| crystal | space group | case | theory | result |
|---|---|---|---|---|
| HgCdTe₂ | P3m1 | - | GGA-PBE | ρ 6.451 g/cm³; average nearest-neighbour interatomic distance 2.872 Å; lattice constant a 4.688 Å; c 7.684 Å; mean Hg-site bond distance (CN = 4) 2.878 Å |
| CrMoC2 | R-3m | +2% biaxial strain in the (0001) plane | rSCAN | DOS near E_F (about ±0.2 eV) 0.400 states/eV per atom; average electron speed at the Fermi level 3.813 10⁵ m/s; spin polarisation near the Fermi level 6.88 %; largest atomic spin magnetic moment 2.437 μ_B; strain energy 12.12 meV atom⁻¹; mean biaxial stress (tension positive) 10.23 GPa |